DFT results

crystal & space group & theory & remark & energy relative to the composition-weighted average of GaN and AlN in their P63mc forms [meV/atom] \\
\hline
AlGa7N8 & P3m1 & PBE & doubtful: it includes the strain energy of another functional's geometry & 0.973 \\